DFT results

Formula	Symmetry	Functional	Remark	me* [m₀]
orthorhombic Ba4BiAsO8	Cmmm	rev-vdW-DF2	-	0.53
monoclinic Rb2PbCd2S4	C2/m	HISS	doubtful	0.48
trigonal Pb3Ga3Ge2SbO14	P321	SG4	-	0.51
SrCuBiTe3	P21/m	optB88-vdW	-	0.22
monoclinic Ba2CuAuO4	C2/m	DFT-PBEsol	doubtful	1.78
trigonal RbNaTeBr6	P312	DFT (r2SCAN)	-	1.63
tetragonal Li2ZnSiTe4	I-42m	DFT-PBEsol	-	0.23
monoclinic Sb2Te2Se	P21/m	DFT (r2SCAN)	-	0.20